First-principles data

W [Im-3m], free-standing 1.12 nm thick (110) film, 5 atomic layers, with 7 H atoms/nm² adsorbed in an ordered layer on the top face | RPBE on rescaled r²SCAN geometries (remark: not checked against measurements) | adsorption energy per H atom relative to ½ H2 (negative = bound, no ZPE): -0.63 eV
fluorinated wurtzite ZnO(10-10) slab, 11.9 F per nm², F atom (bonded to Mo, and to 2 Zn of the surface) of intact adsorbed MoF6, adsorbed at a surface density of 0.75 × 10¹⁴ per cm² | r²SCAN ΔSCF on r²SCAN+rVV10 geometries (remark: not checked against measurements; the surface is metastable, as it has a lower form; partly dissociated, with a bond stretched by over 18%; at best metastable, as a reacted form is lower; a bond of the surface opens) | F 1s BE shift (reference: F attached to Mo in MoF6 vapor): -0.90 eV | F 1s CLS in the initial-state approximation, relative to F bonded to Mo in isolated MoF6 molecules: 0.33 eV | final-state contribution to the F 1s core-level shift relative to F bonded to Mo in gas-phase MoF6: -1.23 eV
α-cristobalite SiO2(101) with 4.9 single silanols per nm², O atom (in C7H9O3Ru; bonded to 2 O) of the adsorbed product of the step O-Ru(EtCp)* + O3 → O-Ru(EtCpO3)* (earlier: Ru(EtCp)(dmpd) binds at O-H and loses dmpd as Hdmpd; dmpd = 2,4-dimethylpentadienyl), coverage 0.61 per nm² | r²SCAN on r²SCAN+rVV10 geometries (remark: the product may have lower forms) | ground-state q_Bader(O): -0.06 e
monoclinic zirconium dioxide, (Sr_Zr–N_O) defect complex, charge -1, on the O site with 3 Zr at 2.05 to 2.16 Å, atom: Sr with 6 O at 2.29 to 2.64 Å and 1 N at 2.68 Å, part of the defect | r2SCAN meta-GGA | Sr Bader charge q (ground state): 1.60 e
amorphous InZnO_x (In/Zn = 1/1), Zn atom (bonded to 4 O at 1.89 to 2.05 Å), pristine, quenched model 5 | HSE06 on r²SCAN geometries (remark: such values missed their lab check; a learned potential made the glass; the sign means little, as η is near 1) | ⁶⁷Zn quadrupolar coupling constant C_Q: -21.4 MHz
gas-phase formation of NiF2 and HCl from NiClF and HF by protonolysis | collision-limit rate theory on PBE0-D3(BJ)//ωB97X-D3(BJ) (remark: the same calculation in ωB97M-V missed its lab check on rates; no saddle was found, and the real rate may be far lower) | log10 rate constant (upper bound, cm3 molecule-1 s-1, 100 °C, high-P limit): -16.8 | log10 rate constant (upper bound, cm3 molecule-1 s-1, 200 °C, high-P limit): -15.2 | log10 rate constant (upper bound, cm3 molecule-1 s-1, 300 °C, high-P limit): -14.2 | log10 rate constant (upper bound, cm3 molecule-1 s-1, 400 °C, high-P limit): -13.4
aqueous [TiF4(H2O)2]⁰/⁻ redox couple | r²SCAN-D4/SMD//B3LYP-D4 with no outer waters and a literature proton hydration energy (remark: the same calculation in ωB97M-V/SMD missed its lab check; the method's mean absolute error on like measurements is 0.26 V) | standard reduction potential vs. SHE: -1.17 V
cubic yttria, point defect Bi_Y, charge -1, spin 1/2, on the Y site with 6 O at a mean 2.28 Å, about C3 symmetry, nucleus: O with 4 Y at 2.25 to 2.31 Å, 3.96 Å from the atom with the most spin, mean of 3 alike | HSE06 hybrid DFT (remark: this charge is never the stable one) | p-orbital spin population in the atom's PAW sphere: 0.009 electrons
a Si dangling bond (backed by one Ge, one O and one Si) near the interface of HfO2/SiO2 on Si0.5Ge0.5(001) strained to Si, 0.7 Å into the Si0.5Ge0.5 from interface 1, the upper (001) face of Si0.5Ge0.5 against SiO2, total charge 0, reaction: Si• + NH3 → Si-NH2 + H | HISS + transition-state theory with a kT/h prefactor (remark: one path at one site in one model; the released atom ends up bonded, not free; more than one step, with one saddle converged; not checked against measurements) | decadic logarithm of the ZPVE-corrected rate constant of the reverse reaction in s⁻¹ at 125 °C: -5.6 | decadic logarithm of the ZPVE-corrected rate constant of the reverse reaction in s⁻¹ at 400 °C: 2.2
near-surface diffusion of Si away from the bulk in Al/Ni-terminated NiAl(110), areal density 1.4 Si nm⁻², outward hop from the lowest-energy site between 2.15 and 4.3 Å deep to the lowest-energy on-surface site | r²SCAN+rVV10 on rescaled rev-vdW-DF2 geometries (remark: not checked against measurements; metastable, as a structure with a displaced host atom lies over 1 eV lower; not the effective barrier, as the route passes a lower minimum that would trap the atom) | energy of the saddle point relative to the starting site, without zero-point energy: 0.08 eV
Si–Si bond-breaking reaction in H2O solution between the NH2O⁻ anion and an edge Si(OH)2-Si unit of the H-saturated Si10 cage representing a silicon (100) facet, 3 additional explicit H₂O, etchant at 1 mol L⁻¹, associative reaction path | PBE0-D3(BJ)/SMD//B3LYP-D4 (remark: this method missed its lab check) | activation free energy at 25 °C (largest rise from the reactants or any earlier minimum): 51.1 kJ/mol | base-10 logarithm of the per-bond Eyring rate in s⁻¹ at 25 °C and an etchant concentration of 1 mol L⁻¹: 3.8
conversion of adsorbed Pt(C2H5)F5 and adsorbed hydrogen into adsorbed PtF5 and adsorbed C2H6 on Pt(111) | r²SCAN+rVV10//rev-vdW-DF2 (remark: this method puts whole depositions too far uphill) | reaction energy relative to isolated adsorbed species, without coadsorbate interactions: 0.45 eV
RhAl (rhodium aluminide) [#221], He hopping between interstitial positions | RPBE on rescaled r²SCAN geometries (remark: not checked against measurements) | 3D migration energy barrier Em without zero-point correction: 0.41 eV | activation energy for three-dimensional migration including r2SCAN zero-point energy: 0.35 eV
2H-aluminum nitride, point defect Fe_Al, charge +1, spin 2, about C3v symmetry, nucleus: Al with 4 N at 1.89 to 1.90 Å, 4.36 Å from the atom with the most spin, mean of 3 alike | r²SCAN on HSE06 geometries (remark: the isotropic part lacks core polarization) | isotropic ²⁷Al HFCC: 0.14 MHz | ²⁷Al dipolar hyperfine coupling b (A∥ = a_iso + 2b): 0.25 MHz
diffusion of the interstitial H along the (11-21) twin boundary in WC-type TaN | DFT (PBEsol) (remark: not checked against measurements) | E_segr vs the same defect in bulk TaN (<0 = bound): -0.14 eV
rock salt AlN with Be on 4.17% of the cation sites and Zr on 4.17% of the cation sites, stress-free, one quasi-random Al44Be2Zr2N48 cell | DFT (PBEsol) (remark: the same calculation in r2SCAN+rVV10 missed its lab check) | relative energy (wurtzite phase = 0): 211.6 meV per formula unit